| Crystal | Space group | Case | Functional | Remark | Result |
|---|---|---|---|---|---|
| nickel(II) oxide | - | freestanding sheet | HSE06 hybrid DFT | doubtful: this k-mesh is coarse for a metal | work function 4.91 eV |
| monoclinic GeTi2O6 | C2 | - | DFT (PBE) | - | mean atomic volume 18.2 A^3/atom |